Calculated properties

The reaction Ru(C6H6)(chd·H)* + H2 → Ru(chd·H)(H2)* + C6H6 (with the co-reactant's H-H bond parted) on amorphous HfO$_2$ with 6.7 OH per nm² after the reaction O-H* + Ru(C$_6$H$_6$)(chd) → O-Ru(C$_6$H$_6$)(chd·H)* (surface cell area 1.19 nm², p = 10 Pa) was studied in transition-state theory on r2SCAN+rVV10 (remark: not checked against measurements; a lower path may exist; a structure isn't fully relaxed; one patch of a glass that a learned potential made; the saddle may be that of another motion; with estimated vibrations), where its log10 A (s⁻¹), reaction from the adsorbed state, 250 °C equals 11.1 and its log k (base 10, k in s⁻¹) for the surface reaction from the adsorbed state at 250 °C equals -2.7.
The reaction MoCl5 → MoCl4* + Cl* at a full inhibitor layer of aniline (bound by aniline → C6H6N* + ½ H2; 3.5 per nm²), less one molecule per cell, on W(110)-(2×1)-O (0.5 ML, threefold hollow sites) (surface cell area 1.70 nm², p = 10 Pa) was studied in transition-state theory on r2SCAN+rVV10 (remark: not checked against measurements; an unconfirmed saddle; with estimated vibrations), where its log10 A (s⁻¹), reaction from the adsorbed state, 400 °C equals 13.2 and its log k (base 10, k in s⁻¹) for the surface reaction from the adsorbed state at 400 °C equals 10.8.
The reaction Hf(OiPr)4 → C12H27HfO4* + H* (by C-H scission; Hf(OiPr)4 = tetraisopropoxohafnium) at a full inhibitor layer of aniline (bound by aniline → C6H6N* + ½ H2; 5.4 per nm²), less one molecule per cell, on bare Cu(111) (1.48 nm² cell, gas at 10 Pa) was studied in transition-state theory on r2SCAN+rVV10 (remark: not checked against measurements; with estimated vibrations), where its log10 A (s⁻¹), reaction from the adsorbed state, 250 °C equals 12.5, its log k (base 10, k in s⁻¹) for the surface reaction from the adsorbed state at 250 °C equals -0.9, its log10 of the rate constant of the reverse reaction in s⁻¹ at 250 °C equals 7.0 and its log10 γ (γ = reaction probability per collision) at 250 °C equals -13.5.
The reaction [C7H18NSi]* + Ru(EtCp)2 → EtCp* + [C7H18NSi]Ru(EtCp)* (Ru(EtCp)2 = bis(ethylcyclopentadienyl)ruthenium) at a full inhibitor layer of (diethylamino)trimethylsilane (bound by SiMe3(NEt2) → SiC7H18N* + ½ H2; 1.9 per nm²) on clean Ru(0001) surface (surface cell area 1.57 nm², p = 10 Pa) was studied in transition-state theory on r2SCAN+rVV10 (remark: not checked against measurements; from a constrained structure, not a true saddle; with estimated vibrations), where its log10 A (s⁻¹), reaction from the adsorbed state, 250 °C equals 12.8 and its log k (base 10, k in s⁻¹) for the surface reaction from the adsorbed state at 250 °C equals -32.7.
Within transition-state theory on r2SCAN+rVV10, the reaction Mo(cht)(CO)3 → Mo(cht)(CO)2* + CO* (Mo(cht)(CO)3 = tricarbonyl(cycloheptatriene)molybdenum) at a full inhibitor layer of 3-hexyne (bound by hexyne → C6H9* + ½ H2; 2.8 per nm²) on bare TiN(100) (1.78 nm² cell, gas at 10 Pa) (remark: not checked against measurements; from a constrained structure, not a true saddle; with estimated vibrations) is found to have a log10 A (s⁻¹), reaction from the adsorbed state, 250 °C of 10.8 and a log k (base 10, k in s⁻¹) for the surface reaction from the adsorbed state at 250 °C of -6.2.
The reaction MoO2Cl2 → MoO2Cl* + Cl* at a full inhibitor layer of (dimethylamino)dimethyl(octyl)silane (bound by SiMe2(nOct)(NMe2) → SiC12H28N* + ½ H2; 2.6 per nm²) on clean Mo(110) surface (surface cell area 1.54 nm², p = 10 Pa) was studied in transition-state theory on r2SCAN+rVV10 (remark: not checked against measurements; from a constrained structure, not a true saddle; the adsorbed precursor is ionized, so this holds only at about one per cell; the inhibitors move aside, over an unknown barrier; the top may be a constrained point on the way into the layer; with estimated vibrations), where its log10 A (s⁻¹), reaction from the adsorbed state, 400 °C equals 12.2 and its log k (base 10, k in s⁻¹) for the surface reaction from the adsorbed state at 400 °C equals 0.6.